First-principles data

tetragonal FeRuCo<sub>4</sub>Ga<sub>8</sub> (P4/mmm, No. 123) by PET-OMat-S (machine-learned potential) => formation energy -0.22 eV per atom